Calculated properties

compound & symmetry & system & method & remark & result \\
\hline
AlN(0001), with NH2 on three in four of the top Al atoms and NH3 on the rest & - & reaction N-H* + MoCp2H2 → N-MoH2(C5H5)* + CpH (MoCp2H2 = bis(cyclopentadienyl)dihydridomolybdenum), 1.00 nm² cell & optB88-vdW//r²SCAN+rVV10 & not checked against measurements; other bonds change too; the gaseous product is hardly bound there; the polar slab has an unscreened field & reaction energy with the products still adsorbed, referenced to the separated reactants 1.53 eV \\
slab model of the orthorhombic Pca21 HfO2 (101) surface (free-standing, 8 cation layers) & - & top and bottom surfaces each with 1 adsorbed HCl per 36 Å² cell, polar direction c & one-shot HSE06 on r²SCAN+rVV10 orbitals and geometries & not checked against measurements; it may have no barrier to the lower form; sensitive to the arrangement of H; only metastable; the k-mesh can miss a band edge & bulk-referenced electron affinity (positive polarization face) 1.63 eV; electron affinity E_vac − E_C (bulk E_C, surface with negative bound polarization charge) 3.94 eV \\
O at the asymmetric 104° grain boundary (2 -3 5)/(-1 0 -1) in MnP-type NiSi & - & lowest-lying configuration found, 3.16 solute atoms nm⁻² & DFT (r2SCAN) & not checked against measurements; the solute changed the boundary's structure; may depend on the cell's size & average segregation energy per solute atom relative to the most stable site in bulk NiSi (negative if bound) -2.78 eV \\
Cl⁻ formation from gaseous C2Cl4 by electron-induced ion-pair dissociation, leaving CCl2CCl⁺ & - & parent molecule: tetrachloroethylene & r²SCAN-D4//ωB97X-D3(BJ) & not checked against measurements & thermochemical onset at 0 K 8.86 eV \\
clean Si0.5Ge0.5(001)-2×1, strained to the lattice of Si (−2.0%) & - & reaction SiH4(g) → SiH3* + H* (dissociative adsorption; SiH3 goes to the Si atom and H to the Ge atom) at the two atoms of one dimer (bare Si and bare Ge), 2.36 nm² cell & rev-vdW-DF2//r²SCAN+rVV10 & r2SCAN+rVV10 missed its lab check on barriers; one random arrangement of the alloy & E_a (relative to the adsorbed state) 0.58 eV; transition-state energy relative to the separated reactants 0.30 eV; ΔE‡_rev 1.88 eV; overall kinetic barrier (largest cumulative energy climb between any state and a later one) 0.58 eV \\
polar Pca2₁ orthorhombic ZrO2 & - & coherent (nucleation-free) switching through Pbcm, oxygen shifting across the cation planes, (111) film, +2% biaxial strain & DFT (r2SCAN) & not checked against measurements & energy barrier to polarisation reversal, ΔE_b 162.0 meV per formula unit; spontaneous polarization P_s (half the switched charge along c) 72.5 μC cm⁻² \\
melt-quenched amorphous InGaZnO4 (quench rate 270 K/ps) & - & In atom (bonded to 5 O; 3.39 Å from the defect) at an O vacancy holding one H (charge +1; as H on metal; the missing O was bonded to 1 In, 1 Ga and 2 Zn; nearest metals Zn at 1.6 Å, In at 2.2 Å, Zn at 2.6 Å, Ga at 3.1 Å and In at 3.4 Å) & LAK on r²SCAN geometries & such values missed their lab check, which had only other elements; a learned potential made the glass; includes a lasting rearrangement of the glass; the sign means little, as η is near 1 & ¹¹⁵In NMR quadrupolar coupling parameter C_Q -117 MHz \\
isolated neutral C–K atom pair & - & energetically most favorable electronic state identified & scalar-relativistic r²SCAN & - & highest occupied molecular orbital (HOMO) energy at r = 0.1 Å -3.36 eV; highest occupied molecular orbital (HOMO) energy at r = 0.125 Å -3.45 eV; highest occupied molecular orbital (HOMO) energy at r = 0.15 Å -3.59 eV; highest occupied molecular orbital (HOMO) energy at r = 0.2 Å -3.78 eV; highest occupied molecular orbital (HOMO) energy at r = 0.25 Å -3.81 eV; highest occupied molecular orbital (HOMO) energy at r = 0.3 Å -3.77 eV \\
Zn at the Σ11 (113)[1-10] symmetric tilt grain boundary in fcc Ir & - & substituting on the most open Ir site, one solute atom per 0.86 nm² & DFT (r2SCAN) & this method missed its lab check & impurity segregation energy with respect to the substitutional position in bulk Ir (negative = attractive) -0.14 eV \\
Al (aluminium) & Fm-3m, #225 & uniaxial tension along [100] superimposed on a constant hydrostatic tensile stress of 2 GPa, other stress components relaxed, stress and strain relative to the hydrostatic state & DFT (r2SCAN) & past the first instability in r2SCAN & transverse strain ε_⊥ orthogonal to [010] and the load under an applied tensile strain of 35% -4.1 % \\
clean (110) surface of InP & - & C atom (in C3H9Si; bonded to 3 H and Si; one of 3 alike) of the adsorbed product of the step SiMe3(NMe2) → SiMe3* + NMe2*, surface coverage 0.68 nm⁻² & r²SCAN+rVV10 & the product may have lower forms & r(C-H) 1.09 angstrom; r(C-Si) 1.87 angstrom; height h above the top non-H atom of the adsorbate-free slab 2.2 angstrom \\
chlorine substituting for oxygen in amorphous indium gallium zinc oxide (In:Ga:Zn = 2:3:1) & - & O site, d(Ga–O) = 1.85, 2.02 Å and d(In–O) = 2.09 Å in the defect-free cell & DD-PBE0 & a learned potential made the glass; not checked against measurements; one site in one model & O-vacancy filling reaction energy vs. ½Cl2 (q_empty = 0, q_filled = +1, E_F at CBM, favorable below zero) -1.17 eV; O-vacancy filling reaction energy vs. ½Cl2 (q_empty = +2, q_filled = +1, E_F at CBM, favorable below zero) -1.68 eV \\
the third transition state in the aqueous cleavage of the Si-O bond of SiF3-OSiF3 (a cluster model of SiO2) by acid hydrolysis with H3O⁺ & - & 3 further explicit waters, etchant at 1 mol/L, associative path; at this point: Si-O breaks and H transfer & B3LYP-D4/C-PCM & - & Si–O distance to the leaving group 2.295 angstrom; imag. freq. (abs. value) 436 cm^-1 \\
pristine (0001) facet of Co & - & ordered monolayer of the carboxylic acid C13H26O2 (R-COOH → RCOO* + ½ H2, R = dodecyl) & optB88-vdW on rev-vdW-DF2 geometries & not checked against measurements; a small difference, which magnifies errors & ΔE_rxn per additional molecule for a coverage change from 3.81 to 4.76 nm⁻² (exothermic if negative) -2.7 eV; ΔE_rxn per additional molecule for a coverage change from 4.76 to 5.44 nm⁻² (exothermic if negative) -2.3 eV \\
isolated neutral Ga–Pd atom pair & - & lowest state found, head-on (180° c.m. scattering), c.m. energies & scalar-relativistic PBE0 & not checked against measurements & closest-approach distance at 1 eV 1.771 angstrom; closest-approach distance at 3 eV 1.692 angstrom; closest-approach distance at 10 eV 1.536 angstrom; closest-approach distance at 30 eV 1.340 angstrom; closest-approach distance at 100 eV 1.096 angstrom; closest-approach distance at 300 eV 0.856 angstrom \\
an O vacancy near the interface of Al2O3 on Al0.25Ga0.75N(0001) & - & 4.8 Å into the amorphous Al2O3 from interface 1, the Ga face, (0001), of Al0.25Ga0.75N against Al2O3, at a site bonded to 3 Al & HISS & one site in one model; a nearby site is lower; a lower state of another sort isn't counted; not converged with the cell's size; a lower structure may be missing; the same calculation in HSE06 missed its lab check & effective Hubbard correlation energy U of the defect at charge +1 0.19 eV \\
cleavage of the In–O bond by HF in water for the In(OH)F(H2O)-OIn(OH)2(H2O) cluster model of In2O3 & - & plus 3 explicit H2O, etchant conc. 1 M, route beginning with attachment of the incoming group to the metal & ωB97M-V/SMD//B3LYP-D4 & this method missed its lab check; includes the metal's uptake of water; the metal may hold too few waters; forms with a further bridge, which can be much lower, were left out & relative electronic energy of the pre-reactive complex (separated reactants set to zero) -137.7 kJ mol⁻¹; ΔE_elec of TS1 (In-F formation) vs. separated reactants -121.5 kJ mol⁻¹; INT electronic energy vs. separated reactants (non-water ligand added to metal, target bond unbroken) -161.4 kJ mol⁻¹; ΔE(TS2, In–O cleavage) relative to separated reactants -119.6 kJ mol⁻¹; ΔE_el(separated reactants → product complex) -118.8 kJ mol⁻¹ \\
clean (110) surface of tungsten & - & reaction [C4H9N]H* + HfCl4 → [C4H9N]HfCl3* + HCl at a full inhibitor layer of butylamine (bound by BuNH2 → C4H10N* + ½ H2; 6.1 per nm²), less one molecule per cell,, surface cell area 1.48 nm² & rev-vdW-DF2//r²SCAN+rVV10 & not checked against measurements; from a constrained structure, not a true saddle; the top may be a constrained point on the way into the layer & transition-state energy relative to the separated reactants 1.83 eV \\
CH3C(CH)CHC(CH3)CH2O/Ru(10-11) adsorption system & - & - & rev-vdW-DF2 & - & net Bader charge of the adsorbate -1.10 e; adsorption-induced work function shift Δφ for a surface area of 0.93 nm² per adsorbate -1.07 eV; maximum harmonic vibrational wavenumber of the adsorbate 3017 cm^-1 \\
amorphous Ga-Zn mixed oxide with a molar Ga-to-Zn ratio of 1:2 & - & O atom (bonded to 1 Ga and 2 Zn; to 1 Ga and 3 Zn without the defect; 2.76 Å from the defect) at interstitial H (charge -1; as a hydroxyl; nearest metals Ga at 2.4 Å, Zn at 2.5 Å, Zn at 2.5 Å, Zn at 2.6 Å and Zn at 3.0 Å) & DFT (r2SCAN) & not checked against measurements; a learned potential made the glass; it may ionize in a larger cell; metals trap two of the electrons, and in HSE06 such forms are almost never as stable as charge +1; without the cell's charged background, about 0.2 eV higher per unit of positive charge; with the core hole its sign may differ & initial-state ΔBE(O 1s) vs. the O mean in the defect-free film -0.31 eV; O 1s binding energy shift without final-state effects, relative to the same atom in the absence of the defect -0.49 eV \\
AlN:Mg,Si (25 and 25 cat%, respectively), layered hexagonal structure with the layers fixed flat & - & no applied stress, one SQS realization with cell contents Al24Mg12Si12N48 & HSE06 on r²SCAN+rVV10 geometries & not checked against measurements & energy referenced to the wurtzite polymorph 267.1 meV per formula unit \\
antiparallel bilayer SnS2 sliding from AbC AcB to AbC BaC stacking & - & biaxial strain ε = +2%, site order: bottom to top, uppercase = anion & DFT (LDA) & not checked against measurements & monolayer 2D elastic constant C11 65.1 N/m; monolayer 2D elastic constant C12 13.5 N/m \\
MoSi2 (moly disilicide) & I4/mmm, #139 & C11b crystal, compressed along [100], cell otherwise free to relax & DFT (r2SCAN) & - & elastic strain energy per atom under a compressive strain of 0.8% 1.1 meV/atom; elastic strain energy per atom under a compressive strain of 2% 6.6 meV/atom; elastic strain energy per atom under a compressive strain of 4% 26.9 meV/atom; elastic strain energy per atom under a compressive strain of 6% 62.1 meV/atom; elastic strain energy per atom under a compressive strain of 8% 113.0 meV/atom; elastic strain energy per atom under a compressive strain of 10% 179.9 meV/atom \\
reactant complex of the gas-phase ligand exchange Ir(acac)(CO)2 + BH3 → IrH(CO)2 + BH2OC(CH3)(CHC(CH3)(O)) & - & singlet; acac: acetylacetonate & r²SCAN-D4//ωB97X-D3(BJ) & not checked against measurements & relative enthalpy ΔH at 298 K (isolated reactants taken as zero) -67.0 kJ mol⁻¹ \\